Calculated properties

At the r2SCAN+rVV10 level, Co(0001) with 1/4 ML of substitutional Zr in the topmost layer (remark: the added element's arrangement is assumed) shows an E_vac − E_F of 3.14 eV. At the optB88-vdW//rev-vdW-DF2 level, the (100) facet of PtAl2 (Fm-3m) (outer planes as cut: Al2/Pt/Al2/Pt at depths of 0.0/1.5/3.0/4.4 Å) (remark: not checked against measurements) shows an E_vac − E_F of 4.14 eV. At the RPBE//rev-vdW-DF2 level, the (111) facet of RhSi (Pnma) (outer planes as cut: Rh/Si/Rh/Si at depths of 0.0/0.8/1.0/1.1 Å, axes: 5.6 × 3.1 × 6.4 Å) (remark: not checked against measurements) shows an E_vac − E_F of 4.40 eV. At the GGA-PBEsol level, Ru(0001) with 1/4 ML of substitutional Pt in the topmost layer (remark: the added element's arrangement is assumed) shows an E_vac − E_F of 5.27 eV. According to r2SCAN+rVV10 on rescaled PBEsol geometries, the (110) facet of WSi2 (C11b structure, unreconstructed) (remark: not checked against measurements) has an E_vac − E_F of 4.30 eV. According to r²SCAN, cleavage fracture on a (111) plane decorated with Te_Cu substitutional defects in Cu (Fm-3m) (1 Te per 4 primitive in-plane unit cells (planar density 4.52 × 10¹⁴ cm⁻²), electrically neutral cell, cleaved between layers initially 2.06 Å apart, Te on the relaxed fracture surface) has an E_vac − E_F (of the face with Te) of 4.60 eV. According to optB88-vdW//rev-vdW-DF2, the (001) facet of Rh2Si (Pnma) (outer planes as cut: Si/Rh/Rh/Si at depths of 0.0/0.3/1.3/1.6 Å, axes: 5.5 × 3.9 × 7.4 Å) (remark: not checked against measurements) has an E_vac − E_F of 4.92 eV. At the rev-vdW-DF2 level, the (100) facet of Mo3Si (Pm-3n) (outer planes as cut: Mo2Si/Mo/Mo2Si/Mo at depths of 0.0/1.2/2.4/3.7 Å) (remark: not checked against measurements) shows an E_vac − E_F of 4.85 eV.